DFT results

r2SCAN predicts that ScTiZn₂ (space group P4/mmm) has a states at the Fermi level of 0.46 per eV per atom.
r2SCAN gives La₃Rh₂Au₄ (space group C2/m) a states at the Fermi level of 0.47 per eV per atom.
r2SCAN predicts that CrRh2O6 (space group P42/mnm) has a states at the Fermi level of 0.24 per eV per atom.
r2SCAN predicts that Ni17S18 (space group R-3m) has a states at the Fermi level of 0.35 per eV per atom.
r2SCAN predicts that TaNb₃Ga₂B₂ (space group P3m1) has a states at the Fermi level of 0.23 per eV per atom.
r2SCAN gives Nb₄Fe₂In₅ (space group P2/m) a states at the Fermi level of 0.37 per eV per atom.
r2SCAN gives CaRuGe (space group P4/nmm) a states at the Fermi level of 0.33 per eV per atom.
r2SCAN predicts that Mg₃MnRh₃ (space group R-3m) has a states at the Fermi level of 0.41 per eV per atom.